| Crystal | Symmetry | Theory | Result | measured |
|---|---|---|---|---|
| C₈H₂₄Cl₂S₂Sb₂Sn | P2₁/c, monoclinic | r²SCAN+rVV10 | volume 11 Å³ per atom | - |
| Y₂HfO₅ | Cmcm, orthorhombic | r2SCAN | electron effective mass 0.54 electron masses | - |
| SrZrO₃ | C2/m, monoclinic | r²SCAN + spin-orbit coupling | valence spin splitting 0.00 meV; valence spin splitting coefficient α 0.00 eV Å; conduction spin splitting 0.00 meV; conduction spin splitting coefficient α 0.00 eV Å | - |
| Sr₂CuIn₇ | P4̄m2, tetragonal | r2SCAN | formation energy -0.4 eV per atom | - |
| Y₃RuGe₂ | Pnma, orthorhombic | r2SCAN | plasma frequency 1.48 eV; rms Fermi velocity 1.77 ×10⁵ m/s; resistivity times mean free path 45.6 ×10⁻¹⁶ Ω m²; lowest plasma frequency 0.80 eV; highest plasma frequency 2.26 eV; resistivity times mean free path along best axis 21.1 ×10⁻¹⁶ Ω m² | - |
| CuGeO₃ | C2/m, monoclinic | r²SCAN+U+rVV10 | magnetic moment 0.0 μB per atom | - |
| RbPHSe3 | C2/m | r²SCAN+rVV10 | electron density of states mass 0.57 m_e; effective density of conduction states at 300 K 1.1e+19 per cm³; distance to the next conduction band 0.09 eV; hole mass 0.92 m_e; hole density of states mass 2.0 m_e; effective density of valence states at 300 K 7.3e+19 per cm³ | - |
| Na4SnSe4 | P-421c | r²SCAN+rVV10 | shear modulus 9.8 GPa; Young's modulus 25.9 GPa; Poisson ratio 0.33; density 3.68 g/cm³; hydrostatic bulk modulus 24.3 GPa; universal anisotropy index 1.0 | Na4SnSe4 (tetragonal): density = 3.61 g/cm³ (single crystal, calculated from X-ray cell) |
| Hf₂AuAl₂ | C2/m, monoclinic | r2SCAN | reflectance (450 nm) 43 %; reflectance (550 nm) 50 %; reflectance (633 nm) 53 %; reflectance (650 nm) 53 % | - |
| CaLaZnAl | F4̄3m, cubic | r2SCAN | mean Bader basin volume (Ca) 15.1 Å³; mean Bader basin volume (La) 26.4 Å³; mean Bader basin volume (Zn) 28.8 Å³; mean Bader basin volume (Al) 35.3 Å³ | - |
| CsRb2CrH6 | Fm-3m | r²SCAN shifted to the HSE06 gap | onset of direct absorption at 10 per μm 5.64 eV; direct absorption at 589 nm 0.00 per μm; efficiency of an ideal solar cell 0.5 μm thick by direct absorption 0.0 % | - |
| C22H28I2N4O2PtS2 | P-1 | r²SCAN+rVV10 | hole mass (along a) 7.3 m_e | - |
| Sn | P6₃/mmc, hexagonal | r2SCAN | interband ε2 (0.5 eV) 104; interband ε2 (0.75 eV) 89; interband ε2 (1 eV) 83; interband ε2 (1.25 eV) 60; interband ε2 (1.5 eV) 36; interband ε2 (2 eV) 24 | - |
| Sc₂PtAl | P4/mmm, tetragonal | r2SCAN | volume 18 Å³ per atom | - |
| Mg₃₀CoAlO₃₂ | P4/mmm, tetragonal | r²SCAN+U shifted to the HSE06 gap | refractive index at long wavelengths 1.72; electronic permittivity 2.97; refractive index at 589 nm 1.74; birefringence at long wavelengths 0.001; birefringence at 589 nm 0.001; onset of direct absorption at 1 per μm 5.91 eV | - |
| Ba₄AsNI₂ | P2/m, monoclinic | r²SCAN+rVV10 | computed band gap 1.2 eV | - |